r2SCAN gives a (001)-oriented surface of tetragonal AlPrGe (I41md, #109) (Al termination above Pr) a work function Φ of 4.5 eV. r2SCAN predicts that a (001)-oriented surface of monoclinic AlHf4Si4 (C2/m, #12) (a half-occupied layer of Al termination above HfSi) has a work function Φ of 4.1 eV. r2SCAN predicts that a (100)-oriented surface of antiperovskite PtMn3N (MnPt termination above Mn2N) has a work function Φ of 4.4 eV. r2SCAN predicts that the (110) surface of MgGa2V3O8 (C2/m) (ending in V over Ga) has a work function Φ of 4.2 eV. r2SCAN+rVV10 gives a (21-31)-oriented surface of rhombohedral LiO8 (R-3m, #166) (a half-occupied layer of O termination above a half-occupied layer of O and 2 O) a work function Φ of 4.8 eV. r2SCAN gives the (100) surface of YNiGa4 (Cmcm) (ending in YNiGa4 over YNiGa4) a work function Φ of 4.2 eV. r2SCAN gives a (100)-oriented surface of monoclinic Ti5N2 (C2/c, #15) (Ti termination above Ti and N) a work function Φ of 3.6 eV. r2SCAN predicts that a (011)-oriented surface of orthorhombic Ce3Li4Ge4 (Immm, #71) (LiCe termination above Ge) has a work function Φ of 3.1 eV. r2SCAN gives a (100)-oriented surface of tetragonal Al4RuSc5 (P4/mmm, #123) (5 Sc termination above RuAl4) a work function Φ of 3.3 eV. r2SCAN predicts that a (211)-oriented surface of cubic Fe3MgSr4O12 (Im-3m, #229) (O (out of 4 O) termination above a half-occupied layer of Sr2Fe2, O, a half-occupied layer of O and Sr2MgFeO2) has a work function Φ of 5.1 eV. r2SCAN gives the (010) surface of BaRh2Si9 (C2/c) (ending in half a plane of Si over Ba) a work function Φ of 4.6 eV. r2SCAN predicts that a (101)-oriented surface of orthorhombic InNi2Nd (Pmma, #51) (Ni termination above In) has a work function Φ of 4.2 eV. r2SCAN predicts that a (100)-oriented surface of cubic Ir2Ce (Fd-3m, #227) (Ce termination above 2 Ir) has a work function Φ of 2.9 eV. r2SCAN predicts that a (101)-oriented surface of tetragonal Zr4ON (I41md, #109) (O termination above Zr) has a work function Φ of 3.5 eV. r2SCAN predicts that a (0001)-oriented surface of hexagonal Sn3Y5 (P63/mcm, #193) (2 Y termination above Y3Sn3) has a work function Φ of 2.5 eV. r2SCAN+rVV10 predicts that the (10-11) surface of Pr3TiSb5 (P63/mcm) (ending in PrSb over Sb) has a work function Φ of 4.0 eV. r2SCAN predicts that the (001) surface of SmPd2Ge2 (I4/mmm) (ending in Ge over 2 Pd) has a work function Φ of 4.5 eV. r2SCAN gives a (0001)-oriented surface of hexagonal Au2Ba (P6/mmm, #191) (a half-occupied layer of Ba termination above 2 Au) a work function Φ of 1.8 eV. r2SCAN gives a (110)-oriented surface of cubic Laves phase Au2Na (Au termination above NaAu) a work function Φ of 4.6 eV. r2SCAN gives a (100)-oriented surface of L10 IrTi (Ti termination above Ir) a work function Φ of 3.8 eV. r2SCAN gives a (111)-oriented surface of cubic AgCu4Dy (F-43m, #216) (3 Cu termination above Ag) a work function Φ of 4.2 eV. r2SCAN gives a (110)-oriented surface of cubic Al16Rh7Sc6 (Fm-3m, #225) (a half-occupied layer of Al termination above 2 Sc) a work function Φ of 4.0 eV. r2SCAN gives a (103)-oriented surface of tetragonal ZrYAs (I4/mmm, #139) (As termination above Y) a work function Φ of 3.9 eV. r2SCAN+rVV10 gives a (001)-oriented surface of tetragonal Bi2Pd2Sr (P4/nmm, #129) (Sr termination above Bi) a work function Φ of 2.4 eV. r2SCAN predicts that a (001)-oriented surface of orthorhombic PdNi3Si4 (Pmm2, #25) (NiPd termination above 2 Si) has a work function Φ of 4.2 eV. r2SCAN gives a (001)-oriented surface of orthorhombic ordered YMg0.25Zn0.75 (Pmmm, #47) (Zn termination above Y) a work function Φ of 3.6 eV. r2SCAN gives the (111) surface of Hf2Al3 (Fdd2) (ending in Al over Al and Hf) a work function Φ of 4.2 eV. r2SCAN gives a (100)-oriented surface of orthorhombic PtScSi (Pnma, #62) (2 Sc termination above PtSi) a work function Φ of 3.2 eV. r2SCAN gives a (101)-oriented surface of orthorhombic Zn2La (Imma, #74) (a half-occupied layer of Zn termination above 2 Zn) a work function Φ of 4.0 eV. r2SCAN gives a (10-11)-oriented surface of C36 Laves phase Zn2Hf (Zn termination above Zn2Hf) a work function Φ of 4.3 eV. r2SCAN predicts that the (0001) surface of SrHgPb (P63mc) (ending in half a plane of Sr over Pb) has a work function Φ of 2.6 eV. r2SCAN gives the (10-10) surface of YCo3B2 (P6/mmm) (ending in YCo over B) a work function Φ of 3.9 eV.